Computed values

[LDA+U] FeOCl (P2/c): calculated band gap E_g = 1.62 eV [experiment: FeOCl (Pmmn): band gap = 1.9 eV]